First-principles data

perovskite SrHfO3 with 2 Gd for Sr and 1 Sr vacancy in 8 formula units, lowest arrangement found, stress-free, space group Pm by r2SCAN+rVV10 (remark: not checked against measurements) → effective coordination number (ECN) of gadolinium 7.8, max. Gd displacement from ideal site 0.38 angstrom, average length of the bonds to hafnium 2.077 angstrom, length of the shortest bond to any hafnium atom 2.015 angstrom, effective coordination number (ECN) of hafnium 6, max. Hf displacement from ideal site 0.09 angstrom